| compound | space group | system | theory | result |
|---|---|---|---|---|
| Hf₃CuAl₃Si₂ | P6̄2m | - | rVV10 | average volume per atom 16.5 Å³ per atom |
| Rh2ZnGa | P4/mmm | - | BEEF-vdW | average volume per atom 14.0 Å³ per atom |
| LaTi2PdRh | I4mm | - | DFT (PBEsol) | E_form -0.54 eV atom⁻¹ |
| NiPtF₆ | R3̄ | +0.75% (101̄0) biaxial strain | DFT (PBEsol) | minimum optical phonon frequency ω_min at the Γ point (imaginary modes negative) 145.3 1/cm |